formula  symmetry  system  expt.  method  remark  result
MgTi2  C2/m  -  -  MS-B86bl  -  volume per atom 19.1 Å³/atom
Cu2InMg3  P4/mmm  -  -  OFR2  -  volume per atom 17.2 Å³/atom
AlGaO2S2Zn  C2  +2% biaxial (001) strain at constant perpendicular cell length  -  DFT-PBEsol  -  strain energy E_s 7.367 meV per atom; average in-plane stress (tensile positive) 3.453 GPa
FeV3  Pm-3n  -0.75% isotropic strain within the (001) plane  -  DFT-PBEsol  without LO-TO splitting  ω_max(Γ) 374 cm-1
L12 AlPt3  -  -0.8% isotropic strain within the (110) plane  -  DFT (LDA)  -  N(E) within ~0.2 eV of E_F 0.640 states/eV per atom; average Fermi velocity 4.008 10⁵ m/s; strain energy E_s 2.486 meV per atom; average in-plane stress (tensile positive) -3.637 GPa
In3GaN4  P-4m2  -  -  PET-OMat-S (machine-learned potential)  -  formation energy per atom -0.07 eV atom⁻¹
Ag2BeSe4Si  I-4  -  -  DFT (LDA)  -  electron effective mass m* 0.13 m0
S6Se2Zr  C2/m  -  -  r2SCAN+D3(BJ)  -  minimum optical phonon frequency ω_min at the Γ point (imaginary modes negative) -108.6 cm-1
O4WZn  P2/c  +2.4% [001] uniaxial strain  -  DFT-HSE06  -  computed smallest direct gap 4.411 eV
C2PSnTa4  P-6m2  -  -  DFT-PBEsol  -  bulk modulus K 213 GPa
CuRu2Ta  I-4m2  -  -  DFT (LDA)  -  formation energy per atom -0.02 eV atom⁻¹
ordered Sr0.5Ca0.5SbO2Cl  Amm2  -  -  DFT-HSE06  -  computed VBM–CBM gap 4.25 eV
Ge4SiTi3  Amm2  constrained to the Sn3SiGe4 lattice  -  DFT-r2SCAN  -  minimum optical phonon frequency ω_min at the Γ point (imaginary modes negative) -94.97 cm-1
AgGaSSe  C2/m  -  -  r2SCAN+rVV10  -  average Ag-site bond length (4 nearest neighbors) 2.690 Å
ordered CaAl0.5Ga0.5SbO5  C2  -  -  DFT-r2SCAN  -  mass density 4.785 g/cm³; average nearest-neighbor distance 1.900 Å; a-axis lattice constant 6.721 Å; cell parameter along the b axis 9.027 Å; unit-cell edge length c 7.297 Å; angle β between the conventional lattice vectors a and c 114.5 degrees
CuKS  Cmcm  -  -  r2SCAN+D3(BJ)-ATM  -  electron effective mass m* 0.55 m0
A15 Nb3Sn  Pm-3n  +1% [111] uniaxial strain  -  MACE-MPA-0 (machine-learned potential)  -  strain energy E_s 1.015 meV per atom; σ (uniaxial, tension positive) 1.736 GPa
Mg2NiO3  Immm  -  -  r2SCAN+rVV10  -  largest local magnetic moment (spin contribution) 1.634 Bohr magnetons
Sc5In3N8  Immm  -  -  DFT-PBEsol  -  computed smallest direct gap 0.804 eV
CaCu2Pb2Sc  P-3m1  -  -  optB86b-vdW  -  N(E) within ~0.2 eV of E_F 0.471 states/eV per atom
KRhO2  R3m  -  -  MACE-MPA-0 (machine-learned potential)  without LO-TO splitting  ω_max(Γ) 434 cm-1
ordered Hg0.2Mg0.8S0.4Te0.6  R3m  -  -  r2SCAN+rVV10  doubtful: it includes the strain energy of another functional's geometry  formation energy per atom -1.04 eV atom⁻¹
Ag2Al4CuIr  P3m1  -  -  DFT-r2SCAN  without LO-TO splitting  ω_max(Γ) 380 cm-1
B4CO4  I-4  -  -  DFT-PBEsol  -  static dielectric constant 7.4
ZrNi5  Cmmm  +1.6% uniaxial strain along [010]  unstrained ZrNi5 (AuBe5 type, F-43m): band gap = 0 eV (a metal, no gap)  OFR2  -  computed VBM–CBM gap 0.00 eV
Al3As2P  P3m1  -1% [1-100] uniaxial strain  -  DFT-PBEsol  without LO-TO splitting  ω_max(Γ) 428 cm-1
MgO3Sn  P2_1/m  +1.5% isotropic strain within the (001) plane  -  rVV10  -  volume per atom 14.4 Å³/atom
MgSiSr  Pnma  -  -  DFT-r2SCAN  -  volume per atom 25.4 Å³/atom
Au3PdTi2  P4mm  constrained to the Zr2PdAu3 lattice  -  DFT-HSE06  -  N(E) within ~0.2 eV of E_F 0.330 states/eV per atom
ordered ScOBr0.5I0.5  P4mm  -  -  r2SCAN+D3(BJ)  -  hole effective mass (harmonic mean over directions) 0.578 m0
ordered Mg0.6Zn0.4S0.4Se0.2Te0.4  Cm  -  -  PET-OMat-S (machine-learned potential)  -  formation energy per atom -0.90 eV atom⁻¹
Cd4SnSe5  I4/mmm  on the lattice of Cd4SnS5  -  HISS  -  computed VBM–CBM gap 0.00 eV